Calculated properties

## (110)-oriented InP with a clean surface, etch step CF4(g) → CF3 (on 1 P) + F (on 1 In) (CF4 breaking its C-F bond), 1.47 nm² cell
rev-vdW-DF2//r²SCAN+rVV10 results
remark: not checked against measurements
reactant adsorption energy before reaction (negative means binding): -0.16 eV
ΔE_rxn (separated reactants → product): -0.50 eV

## amorphous gallium-zinc oxide (2:1 Ga:Zn), O atom (bonded to 1 Ga and 3 Zn; 2.80 Å from the defect) at an O vacancy holding one H (charge +1; as H on metal; the missing O was bonded to 2 Ga and 2 Zn; nearest metals Ga at 2.2 Å, Zn at 2.4 Å, Ga at 2.4 Å, Zn at 2.6 Å and Ga at 3.5 Å)
r2SCAN results
remark: not checked against measurements; a learned potential made the glass; without the cell's charged background, about 0.2 eV higher per unit of positive charge; with the core hole its sign may differ
initial-state ΔBE(O 1s) vs. the O mean in the defect-free film: 0.21 eV
initial-state oxygen 1s core-electron binding energy minus that of the same atom without the defect: 0.09 eV

## Hf-substituted GaN (P63mc, Ga-site dopant fraction 6.25%, dopant concentration 2.7×10²¹ cm⁻³), periodic array of neutral dopants, at the undoped r2SCAN lattice, no spin-orbit coupling
LAK on r²SCAN geometries results
remark: not checked against measurements
average energy of the lowest Hf d-like level in the conduction band referenced to the VBM: 4.72 eV
bottom of the first Hf d level in the conduction band relative to the valence band top: 4.51 eV
top of the lowest Hf d-state band in the conduction band, VBM-referenced: 5.04 eV
occupation of the lowest conduction-band Hf d level: 0.0 %
share on Hf of the lowest Hf d level in the conduction band: 55 %

## oxygen-vacancy–fluorine complex near the interface of SiO2-capped polar GaN, 1.4 Å into the amorphous SiO2 from interface 2, the N face, (000-1), of GaN against SiO2
HSE06 results
remark: one site in one model
net spin moment of the cell at charge +1: 0.00 Bohr magnetons
nearest-neighbour distance of the F atom (F–Si), q = +1: 1.610 angstrom
IAO-based partial atomic charge on F at total charge +1: -0.51 e

## clean Cu(111) surface after addition of 6.1 I/nm², recoil ejection of CuI from the surface, kick along the outward normal to the group CuI as a whole with ligands that it shared with its neighbours, which has 9 Cu-Cu and 2 I-Cu bonds to the surface and whose Cu lies 2.22 Å below the highest atom, 0.66 nm² cell at 0 K, one trajectory after a recoil of 5.973 eV
r²SCAN molecular dynamics results
force pulling the CuI fragment back toward the surface at 187.26 fs: 0.57 eV/Å
force pulling the CuI fragment back toward the surface at 229.11 fs: 0.49 eV/Å
force pulling the CuI fragment back toward the surface at 264.98 fs: 0.58 eV/Å
force pulling the CuI fragment back toward the surface at 312.81 fs: 0.78 eV/Å
force pulling the CuI fragment back toward the surface at 366.62 fs: 0.81 eV/Å
force pulling the CuI fragment back toward the surface at 438.37 fs: 0.57 eV/Å

## monoclinic hafnium(IV) oxide, substitutional strontium on the hafnium site neighboring substitutional barium on the hafnium site, charge -2, on the O site with 3 Hf at 2.04 to 2.14 Å, atom: O with 1 O at 1.48 Å, 1 Hf at 2.09 Å, 1 Ba at 2.62 Å and 1 Sr at 2.88 Å, part of the defect
r²SCAN ΔSCF results
remark: such values missed their lab check
O 1s core-level binding energy shift relative to the average over O sites in the perfect crystal: 1.89 eV
initial-state component of the O 1s XPS chemical shift, referenced to the mean of all oxygen sites in the defect-free crystal: 1.91 eV
screening contribution to the O 1s binding-energy shift vs. the oxygen site average in the pristine crystal: -0.02 eV

## reaction HCl* → Cl* + H* on Al/Cu-terminated θ-CuAl2(101)
r²SCAN+rVV10//rev-vdW-DF2 results
remark: the same calculation in rev-vdW-DF2 missed its lab check
transition-state energy relative to the adsorbed reactant: 0.09 eV
transition-state energy relative to the gas-phase reactant: -0.16 eV

## adsorbate-free Ni(111), surface Ni atom (bonded to 9 Ni, and to Mo of the adsorbate; 0.2 Å below the adsorbate-free surface's top heavy atom) beside the adsorbed product of the step MoCl5 → MoCl4* + Cl*, coverage 1.20 per nm²
RPBE ΔSCF on r²SCAN+rVV10 geometries results
remark: its lab check passed, but had no case like this; the product may have lower forms; about the mean of a spin-split line
EB(Ni 2p3/2) − EB(substrate Ni 2p3/2): 0.36 eV